Crystal	Space group	Case	Theory	Result
InBN2	P-4m2	-3% biaxial strain in the (001) plane	DFT (r2SCAN)	energy relative to the unstrained cell 22.78 meV/atom; mean in-plane stress, positive in tension -12.57 GPa
Al2S3	R-3c	-	DFT (PBEsol)	volume 17 Å³/atom